Calculated properties

Compound  Case  Theory  Remark  Result
(101) surface of α-cristobalite SiO2 with a single-silanol density of 4.9 nm⁻²  O atom (in Cl3H2HfO3Zr; bonded to H, Zr and Hf) of the adsorbed product of the step Zr-O-H* + HfCl4 → Zr-O-HfCl3* + HCl (earlier: ZrCl4 binds at O-H and loses Cl as HCl, then H2O replaces the grafted group's Cl with OH, releasing HCl (three times)), coverage 0.61 per nm²  r²SCAN+rVV10  the product may have lower forms  oxygen–hydrogen bond length 0.96 Å; oxygen–zirconium bond length 2.11 Å; oxygen–hafnium bond length 2.17 Å; height relative to the topmost heavy atom of the surface before adsorption 2.4 Å
hydroxylated α-Al2O3(0001) (15.3 bridging OH/nm²)  O atom (in a molecule with no bond to the surface; bonded to H and C; accepting 2 H bonds from O, donating an H bond to O) of intact adsorbed iPrOH, coverage 0.73 per nm²  r²SCAN+rVV10  -  oxygen–hydrogen bond length 1.00 Å; oxygen–carbon bond length 1.42 Å; shortest H-bond length H···A (accepted from O) 1.97 Å; donated H-bond length (H···O) 1.63 Å; height relative to the topmost heavy atom of the surface before adsorption 2.3 Å
hydroxylated monoclinic HfO2(-111), with 2.3 terminal OH and 2.3 bridging OH per nm²  O atom (bonded to H and C; donating an H bond to O) of intact adsorbed acetic acid, coverage 0.76 per nm²  r²SCAN+rVV10  at best metastable, as a reacted form is lower  oxygen–hydrogen bond length 1.09 Å; oxygen–carbon bond length 1.28 Å; donated H-bond length (H···O) 1.37 Å; height relative to the topmost heavy atom of the surface before adsorption 1.6 Å